At the r²SCAN+rVV10//rev-vdW-DF2 level, the reaction Ru(cymene)(chd)* → Ru(cymene)* + chd* on Ru(10-15) precovered with 0.6 cymene per nm² (1.69 nm² cell, chd: 1,3-cyclohexadiene, cymene: p-cymene) (remark: the same calculation in rev-vdW-DF2 missed its lab check on clean surfaces' barriers; the barrier may be far too high, as the path may not begin at the reactant's lowest pose; the layer rearranges into a higher form than its reference, and a lower one may exist; close to its periodic image, so may depend on the cell's size; the search may have missed a lower arrangement of the layer) shows an energy of the transition state relative to the gas-phase reactant of -4.84 eV and an energy of the transition state less that on the clean surface, both relative to the gas of 1.02 eV.
At the RPBE//rev-vdW-DF2 level, the reaction Al(C2H5)2(Cp)* → Al(C2H5)(Cp)* + C2H5* on Al/Ru-terminated RuAl(110) (remark: the top lies below the separated reactants or products) shows an energy of the transition state relative to the gas-phase reactant of -0.90 eV.
According to RPBE//rev-vdW-DF2, the reaction HCHO* → CH2* + O* on Ir(111) precovered with 1.9 (EtCp) per nm² (1.61 nm² cell) (remark: any barrier to entering the layer is left out) has an energy of the transition state relative to the gas-phase reactant of 1.17 eV.
According to rev-vdW-DF2, the surface reaction CH3CH2OH* → CH2CH2OH* + H* on the (110) face of molybdenum with 1.1 preadsorbed C6H5CH3 per nm² (1.75 nm² of surface per periodic cell) (remark: this method missed its lab check on clean surfaces' barriers; any barrier to entering the layer is left out) has an energy of the transition state relative to the gas-phase reactant of -0.11 eV.
According to rev-vdW-DF2, MoO2Br2(ads) → MoOBr2(ads) + O(ads) on MoSi2(112) (tetragonal, Si termination, Br precoverage 6.5 nm⁻²) (1.24 nm² of surface per periodic cell) (remark: this method missed its lab check on clean surfaces' barriers; the layer has a lower arrangement that the search missed; the saddle has no imaginary mode on a rigid slab; the surface itself rearranges) has an energy of the transition state relative to the gas-phase reactant of -0.80 eV and an energy of the transition state less that on the clean surface, both relative to the gas of 1.96 eV.
According to RPBE//rev-vdW-DF2, the reaction RhF6* → RhF5* + F* on Rh(111) precovered with 7.9 CO per nm² (1.01 nm² cell) (remark: any barrier to entering the layer is left out) has an energy of the transition state relative to the gas-phase reactant of -0.70 eV.